First-principles data

Compound	Symmetry	Theory	Remark	Bulk over shear modulus	Longitudinal sound speed [km/s]	Transverse sound speed [km/s]	Mean sound speed [km/s]	Debye temperature [K]	Minimum lattice thermal conductivity [W/(m K)]
Cr8MgCu3Se16	R3m, rhombohedral	r2SCAN meta-GGA	metallic, and in good metals electrons carry most of the heat	2.86	4.54	2.22	2.49	271	0.67
W4InSe8	F-43m, cubic	r2SCAN meta-GGA	-	1.88	4.08	2.28	2.53	271	0.62